{"compound": "pristine Cu(111)", "system": "ordered monolayer of the sulfonic acid C18H38O3S (R-SO3H → RSO3* + ½ H2, R = octadecyl), 5.21 molecules/nm², 2 per cell", "method": "r²SCAN+rVV10 on rev-vdW-DF2 geometries", "remark": "not checked against measurements", "average reaction energy per adsorbate (uncoated surface and gas as reference, negative = favourable) [eV]": -2.72, "bare-surface work function Φ_0 [eV]": 4.95}
{"compound": "bare Mo(110)", "system": "ordered monolayer of the carboxylic acid C12H24O3 (R-COOH → RCOO* + ½ H2, R = 11-hydroxyundecyl), 4.77 molecules per nm², 1 per cell", "method": "r²SCAN+rVV10 on rev-vdW-DF2 geometries", "remark": "not checked against measurements; a carboxylate has bent over, and binds through its carbon too", "average reaction energy per adsorbate (uncoated surface and gas as reference, negative = favourable) [eV]": -3.33}
{"compound": "unfunctionalized TiN(100)", "system": "ordered monolayer of the carboxylic acid C13H10O2 (R-COOH → RCOO* + ½ H2, R = biphenyl-4-yl), 3.74 molecules/nm², 1 per cell", "method": "r²SCAN+rVV10 on rev-vdW-DF2 geometries", "remark": "not checked against measurements", "average reaction energy per adsorbate (uncoated surface and gas as reference, negative = favourable) [eV]": -3.14, "bare-surface work function Φ_0 [eV]": 2.79}
{"compound": "pristine (0001) face of the α polymorph of Al2O3", "system": "ordered monolayer of the sulfonic acid C8H18O3S (R-SO3H → RSO3* + H*, R = octyl, H* on a surface anion), 2.56 molecules/nm², 1 per cell", "method": "r²SCAN+rVV10 on rev-vdW-DF2 geometries", "remark": "not checked against measurements", "average reaction energy per adsorbate (uncoated surface and gas as reference, negative = favourable) [eV]": -3.50}
{"compound": "pristine Co(0001)", "system": "ordered monolayer of the carboxylic acid C9H18O2 (R-COOH → RCOO* + ½ H2, R = octyl), 5.44 molecules/nm², 2 per cell", "method": "rev-vdW-DF2", "remark": "not checked against measurements", "average reaction energy per adsorbate (uncoated surface and gas as reference, negative = favourable) [eV]": -1.59, "grafting energy per unit area from the vapour onto the ungrafted surface (negative = favourable) [eV/nm²]": -8.6, "bare-surface work function Φ_0 [eV]": 5.23}
{"compound": "pristine W(110)", "system": "ordered monolayer of the phosphonic acid C10H6F17O3P (R-PO(OH)2 → RPO3H* + ½ H2, R = 1H,1H,2H,2H-perfluorodecyl), 2.83 molecules/nm², 1 per cell", "method": "rev-vdW-DF2", "remark": "not checked against measurements", "average reaction energy per adsorbate (uncoated surface and gas as reference, negative = favourable) [eV]": -3.02, "grafting energy per unit area from the vapour onto the ungrafted surface (negative = favourable) [eV/nm²]": -8.6, "bare-surface work function Φ_0 [eV]": 5.08}
{"compound": "adsorbate-free monoclinic HfO2(001) surface", "system": "ordered monolayer of the phosphonic acid C2H7O3P (R-PO(OH)2 → RPO3H* + H*, R = ethyl, H* on a surface anion), 3.79 molecules/nm², 1 per cell", "method": "r²SCAN+rVV10 on rev-vdW-DF2 geometries", "remark": "not checked against measurements", "average reaction energy per adsorbate (uncoated surface and gas as reference, negative = favourable) [eV]": -3.90}
{"compound": "unfunctionalized Cu2O(111)", "system": "ordered monolayer of the thiol C11H25NS (R-SH → RS* + H*, R = 11-aminoundecyl, H* on a surface anion), 4.84 molecules/nm², 3 per cell", "method": "r²SCAN+rVV10 on rev-vdW-DF2 geometries", "remark": "not checked against measurements; a non-stoichiometric surface may be more stable; the molecules pull a cation off the surface, and may etch it", "average reaction energy per adsorbate (uncoated surface and gas as reference, negative = favourable) [eV]": -2.78}
{"compound": "bare (101)-oriented anatase TiO2 substrate", "system": "ordered monolayer of the phosphonic acid C12H11O3P (R-PO(OH)2 → RPO3H* + H*, R = biphenyl-4-yl, H* on a surface anion), 2.58 molecules/nm², 1 per cell", "method": "rev-vdW-DF2", "remark": "not checked against measurements", "average reaction energy per adsorbate (uncoated surface and gas as reference, negative = favourable) [eV]": -2.66, "grafting energy per unit area from the vapour onto the ungrafted surface (negative = favourable) [eV/nm²]": -6.9}